DFT (PBEsol) predicts that silicon incorporated on the indium sublattice (site 1 of 2) in GaInP$_2$ [No. 156] (sublattice concentration 1/8) has a calculated largest eigenvalue gap in the neighborhood of the Fermi level of 0.614 eV and a calculated HOMO-LUMO energy gap ΔE$_{HL}$ of 0.000 eV. As measured, undoped Ga0.5In0.5P (alloy, F-43m) has a band gap of 1.9 eV (298 K, direct, random alloy (disordered Ga/In)).
DFT (LDA) predicts that a (10$\bar{1}$0)-oriented film of Nb$_2$C (about 8 Å thick, with tungsten in place of the outermost niobium) has a work function φ of 3.97 eV.